According to transition-state theory on rev-vdW-DF2//r2SCAN+rVV10, the reaction O-[C3H9Si]* + HfCpCl3 → O-Hf(C5H5)Cl2* + [C3H9Si]Cl (HfCpCl3 = trichloro(cyclopentadienyl)hafnium) at a full inhibitor layer of (dimethylamino)trimethylsilane (bound by SiMe3(NMe2) + H* → SiC3H9* + C2H7N; 2.8 per nm²) on a-SiO2 with an OH site density of 4.1 sites/nm² (1.45 nm² supercell, gas pressure 10 Pa) (remark: not checked against measurements; one patch of a glass that a learned potential made; the slab has a lower form; with estimated vibrations) has a log10 of the net rate per site in s⁻¹ at 150 °C, for this reaction in the absence of competing ones of -20.8, a log10 of the net rate per site in s⁻¹ at 250 °C, for this reaction in the absence of competing ones of -17.3 and a log10 of the net rate per site in s⁻¹ at 350 °C, for this reaction in the absence of competing ones of -14.9.
According to transition-state theory on ωB97M-V//r2SCAN+rVV10, the reaction O-H* + MoO2Cl2 → O-MoO2Cl* + HCl at a full inhibitor layer of pivalic acid (bound by tBuCOOH + OH* → C5H9O2* + H2O; 3.6 per nm²), less one molecule per cell, on a-Al2O3 with an OH site density of 7.2 sites/nm² (1.11 nm² supercell, gas pressure 10 Pa) (remark: not checked against measurements; from a constrained structure, not a true saddle; one patch of a glass that a learned potential made; the slab has a lower form; the true top may be higher; with estimated vibrations) has a log10 of the net rate per site in s⁻¹ at 250 °C, for this reaction in the absence of competing ones of -1.6, a log10 of the net rate per site in s⁻¹ at 400 °C, for this reaction in the absence of competing ones of -1.3 and a log10 of the net rate per site in s⁻¹ at 550 °C, for this reaction in the absence of competing ones of -1.1.
At the transition-state theory on r2SCAN+rVV10 level, the reaction Ta(NtBu)(NMe2)3 → C10H26N4Ta* + H* (by C-H scission; Ta(NtBu)(NMe2)3 = (tert-butylimido)tris(dimethylamido)tantalum) at a full inhibitor layer of (dimethylamino)trimethylsilane (bound by SiMe3(NMe2) → SiC5H14N* + ½ H2; 1.9 per nm²) on bare Ru(0001) surface (1.57 nm² supercell, gas pressure 10 Pa) (remark: not checked against measurements; an unconfirmed saddle; assumes that the H is carried off; the inhibitors move aside, over an unknown barrier; with estimated vibrations) shows a log10 of the net rate per site in s⁻¹ at 150 °C, for this reaction in the absence of competing ones of -12.9, a log10 of the net rate per site in s⁻¹ at 250 °C, for this reaction in the absence of competing ones of -11.8 and a log10 of the net rate per site in s⁻¹ at 350 °C, for this reaction in the absence of competing ones of -11.0.
At the transition-state theory on optB88-vdW//r2SCAN+rVV10 level, the reaction MoCl5 → MoCl4* + Cl* at a full inhibitor layer of butylphosphonic acid (bound by BuPO3H2 + OH* → PC4H10O3* + H2O; 3.3 per nm²) on a-HfO2 with an OH site density of 6.7 sites/nm² (1.19 nm² supercell, gas pressure 10 Pa) (remark: not checked against measurements; an unconfirmed saddle; one patch of a glass that a learned potential made; the product can fall back, so it assumes a further step that takes 1 s; with estimated vibrations) shows a log10 of the net rate per site in s⁻¹ at 250 °C, for this reaction in the absence of competing ones of -12.0, a log10 of the net rate per site in s⁻¹ at 400 °C, for this reaction in the absence of competing ones of -12.4 and a log10 of the net rate per site in s⁻¹ at 550 °C, for this reaction in the absence of competing ones of -12.7.
At the transition-state theory on rev-vdW-DF2//r2SCAN+rVV10 level, the reaction Mo(CO)6 → Mo(CO)5* + CO* at a full inhibitor layer of ethanethiol (bound by EtSH → C2H5S* + ½ H2; 6.1 per nm²) on bare W(110) (1.48 nm² cell, gas at 10 Pa) (remark: not checked against measurements; the inhibitors move aside, over an unknown barrier; with estimated vibrations) shows a log10 of the net rate per site in s⁻¹ at 150 °C, for this reaction in the absence of competing ones of -31.6, a log10 of the net rate per site in s⁻¹ at 250 °C, for this reaction in the absence of competing ones of -26.1 and a log10 of the net rate per site in s⁻¹ at 350 °C, for this reaction in the absence of competing ones of -22.3.
According to transition-state theory on optB88-vdW//r2SCAN+rVV10, the reaction [C2H3O2]* + Ru(EtCp)(NC4H4) → EtCp* + [C2H3O2]Ru(NC4H4) (Ru(EtCp)(NC4H4) = (ethylcyclopentadienyl)(pyrrolyl)ruthenium) at a full inhibitor layer of acetic acid (bound by AcOH + NH2* → C2H3O2* + NH3; 4.3 per nm²), less one molecule per cell, on a-Si3N4 with an areal density of 4.3 per nm² for NH2 and 4.3 per nm² for NH (1.16 nm² supercell, gas pressure 10 Pa) (remark: not checked against measurements; from a constrained structure, not a true saddle; its edge-sharing tetrahedra may be unusually reactive; one patch of a glass that a learned potential made; the final products' energy is unknown; the slab has a lower form; with estimated vibrations) has a log10 of the net rate per site in s⁻¹ at 150 °C, for this reaction in the absence of competing ones of -48.7, a log10 of the net rate per site in s⁻¹ at 250 °C, for this reaction in the absence of competing ones of -39.6 and a log10 of the net rate per site in s⁻¹ at 350 °C, for this reaction in the absence of competing ones of -33.5.
At the transition-state theory on rev-vdW-DF2//r2SCAN+rVV10 level, the reaction [O]* + MoO2Cl2 → Cl* + [O]MoO2Cl* at a full inhibitor layer of CF3COOH (bound by CF3COOH → C2OF3* + O* + ½ H2; 3.9 per nm²) on bare Mo(110) surface (1.54 nm² supercell, gas pressure 10 Pa) (remark: not checked against measurements; the product can fall back, so it assumes a further step that takes 1 s; with estimated vibrations) shows a log10 of the net rate per site in s⁻¹ at 250 °C, for this reaction in the absence of competing ones of -11.8, a log10 of the net rate per site in s⁻¹ at 400 °C, for this reaction in the absence of competing ones of -12.4 and a log10 of the net rate per site in s⁻¹ at 550 °C, for this reaction in the absence of competing ones of -12.7.